At the LAK on r2SCAN geometries level, an In atom (neighbours O at 2.09, 2.10, 2.15, 2.29, 2.29 and 2.43 Å; nearest metal Zn at 2.98 Å; 4.87 Å from the defect) at an O vacancy holding one H (charge 0; as H on metal; the missing O was bonded to 2 Ga and 1 Zn; nearest metals Ga at 1.8 Å, Ga at 2.0 Å, Zn at 2.3 Å, In at 3.4 Å and In at 3.9 Å) in low-density a-InGaZnO<sub>4</sub> model with ρ = 5.24 g·cm⁻³ (remark: a learned potential made the glass; it may ionize in a larger cell; this form is never the stable one in HSE06) shows a net s spin on the atom (in its PAW sphere) of 0.003 electrons, a net p spin on the atom (in its PAW sphere) of 0.001 electrons and a net d spin on the atom (in its PAW sphere) of 0.000 electrons.